PBEsol ΔSCF on r2SCAN+rVV10 geometries gives a P atom (bonded to 3 O and C) of intact adsorbed BuPO3H2 on Ru(0001), with a quarter layer of O in hcp hollows (2×2) (coverage 0.57 per nm²) (remark: not checked against measurements) a core-level P 2p3/2 binding-energy shift (relative to P bonded to 3 O and C in gaseous BuPO3H2, after adding the adsorbate-free surface's work function) of -0.60 eV.
PBEsol ΔSCF on r2SCAN+rVV10 geometries gives a P atom (bonded to 3 Cl, and to Ir of the surface) of intact adsorbed PCl3 on Ir(111) with a quarter monolayer of O adsorbed at fcc hollows in a (2×2) pattern (adsorbed at an areal density of 0.98/nm²) (remark: not checked against measurements; at best metastable, as a reacted form is lower) a XPS chemical shift of P 2p3/2 vs. P bonded to 3 Cl in PCl₃(g) (adsorbate-free surface work function added) of -1.78 eV.